Simulation summary

Within B3LYP-D4/C-PCM with no outer waters, the [CeF3(H2O)4] species in an aqueous medium (distorted pentagonal bipyramidal, doublet) is found to have a highest harmonic wavenumber of 3846 cm-1.
Within B3LYP-D4/C-PCM with no outer waters, aqueous [MoO3(C6H5O3)(H2O)]⁻ (distorted octahedral, singlet, ligand bound by 1 carbonyl O and 1 phenolic O; ligand, in any protonation state: maltolate) is found to have a highest harmonic wavenumber of 3835 cm-1.
aqueous [Mn(C6H4O2)2(H2O)]²⁻ (distorted trigonal bipyramidal, sextet, ligand bound by 4 phenolic O; ligand, in any protonation state: catecholate) was studied in B3LYP-D4/C-PCM with no outer waters, where its highest harmonic wavenumber equals 3809 cm-1.
aqueous [Hf(C2H4NO2)(C2H5NO2)(OH)(H2O)3]²⁺ (pentagonal bipyramidal, singlet, ligand bound by 1 amine N and 2 carboxyl O, protonated at amine N; ligand, in any protonation state: glycinate) was studied in B3LYP-D4/C-PCM with no outer waters, where its highest harmonic wavenumber equals 3900 cm-1.
Within B3LYP-D4/C-PCM with no outer waters, [Bi(C3H4N2)2(H2O)6]³⁺ in aqueous solution (distorted dodecahedral, singlet, ligand bound by 2 ring N, protonated at ring N ×2; ligand, in any protonation state: pyrazole) is found to have a highest harmonic wavenumber of 3833 cm-1.
Within B3LYP-D4/C-PCM with no outer waters, Cu(C10H8N2)(H2O)2⁺ (aq) (distorted tetrahedral, singlet, ligand bound by 2 ring N; ligand, in any protonation state: 2,2′-bipyridine) is found to have a highest harmonic wavenumber of 3835 cm-1.
Within B3LYP-D4/C-PCM with no outer waters, the aqueous species [Ru(NH3)6(H2O)]^4+ (capped trigonal prism (CTP), spin singlet) is found to have a highest harmonic wavenumber of 3770 cm-1.
Within B3LYP-D4/C-PCM with no outer waters, aqueous [GeF2(H2O)] (trigonal pyramidal, singlet) is found to have a highest harmonic wavenumber of 3778 cm-1.
Within B3LYP-D4/C-PCM with no outer waters, Sn(NH2OH)2(H2O)2²⁺ (aq) (distorted seesaw, singlet, ligand bound by 2 O on N, protonated at amine N ×2; ligand, in any protonation state: hydroxylamine) is found to have a highest harmonic wavenumber of 3822 cm-1.
[Ga(C10H12N2O8)(OH)]2- (solvent: water) (distorted octahedral, singlet, ligand bound by 2 amine N and 3 carboxyl O; ligand, in any protonation state: ethylenediaminetetraacetate) was studied in B3LYP-D4/C-PCM with no outer waters, where its highest harmonic wavenumber equals 3822 cm-1.
the [Cd(H2PO4)2(H2O)4] species in an aqueous medium (octahedral, singlet, ligand bound by 2 phosphoryl O, protonated at phosphoryl O ×4; ligand, in any protonation state: phosphate) was studied in B3LYP-D4/C-PCM with no outer waters, where its highest harmonic wavenumber equals 3826 cm-1.